DFT results

Within HSE, a tin atom occupying a silicon lattice site adjacent to a zirconium atom occupying a silicon lattice site (SnSi–ZrSi) in low quartz (SiO2) (charge +1, spin 1/2, about C1 symmetry, nucleus: Si with 4 O at 1.59 to 1.63 Å, 3.71 Å from the atom with the most spin) (remark: the isotropic part lacks core polarization) is found to have a ²⁹Si principal hyperfine coupling constant (smallest in magnitude) of 0.80 MHz, an intermediate-magnitude principal value of the ²⁹Si hyperfine tensor of 1.72 MHz and a ²⁹Si A-tensor eigenvalue of greatest magnitude of 1.94 MHz.

The beryllium interstitial (Be_i) in c-Si (charge +1, spin 1/2, about D3d symmetry, nucleus: Si with 4 Si at 2.35 to 2.36 Å, 3.56 Å from the atom with the most spin, mean of 2 alike) was studied in HSE (remark: the isotropic part lacks core polarization), where its ²⁹Si principal hyperfine coupling constant (smallest in magnitude) equals -47.5 MHz, its intermediate-magnitude principal value of the ²⁹Si hyperfine tensor equals -48.0 MHz and its ²⁹Si A-tensor eigenvalue of greatest magnitude equals -48.0 MHz.

A ruthenium atom occupying a silicon lattice site (RuSi) in zinc-blende SiC (3C polytype, charge +1, spin 1/2, about D2d symmetry, nucleus: Si with 4 C at 1.88 to 1.89 Å, 5.35 Å from the atom with the most spin, mean of 4 alike) was studied in HSE (remark: the isotropic part lacks core polarization), where its ²⁹Si principal hyperfine coupling constant (smallest in magnitude) equals -0.78 MHz, its intermediate-magnitude principal value of the ²⁹Si hyperfine tensor equals -0.84 MHz and its ²⁹Si A-tensor eigenvalue of greatest magnitude equals -1.59 MHz.

A magnesium atom occupying a silicon lattice site adjacent to a titanium atom occupying a silicon lattice site (MgSi–TiSi) in beta-Si3N4 (charge -1, spin 1/2, about C1 symmetry, nucleus: Si with 4 N at 1.73 to 1.74 Å, 3.33 Å from the atom with the most spin) was studied in HSE (remark: the isotropic part lacks core polarization), where its ²⁹Si principal hyperfine coupling constant (smallest in magnitude) equals 2.25 MHz, its intermediate-magnitude principal value of the ²⁹Si hyperfine tensor equals 3.93 MHz and its ²⁹Si A-tensor eigenvalue of greatest magnitude equals 4.09 MHz.

A boron atom occupying a silicon lattice site adjacent to an oxygen-on-nitrogen antisite defect (BSi–ON) in Si2N2O in Cmc21 (charge -1, spin 1/2, about C1 symmetry, nucleus: Si with 1 O at 1.65 Å and 3 N at 1.69 to 1.75 Å, 3.07 Å from the atom with the most spin) was studied in HSE (remark: this charge is never the stable one; the isotropic part lacks core polarization), where its ²⁹Si principal hyperfine coupling constant (smallest in magnitude) equals -172 MHz, its intermediate-magnitude principal value of the ²⁹Si hyperfine tensor equals -172 MHz and its ²⁹Si A-tensor eigenvalue of greatest magnitude equals -192 MHz.

A manganese atom occupying a silicon lattice site (MnSi) in zinc-blende Si0.5Ge0.5 (an ordered alloy, charge -1, spin 2, about Cs symmetry, nucleus: Si with 4 Ge at 2.36 to 2.41 Å, 3.99 Å from the atom with the most spin, mean of 2 alike) was studied in HSE (remark: may be spin-contaminated; the isotropic part lacks core polarization), where its ²⁹Si principal hyperfine coupling constant (smallest in magnitude) equals -4.93 MHz, its intermediate-magnitude principal value of the ²⁹Si hyperfine tensor equals -5.07 MHz and its ²⁹Si A-tensor eigenvalue of greatest magnitude equals -6.64 MHz.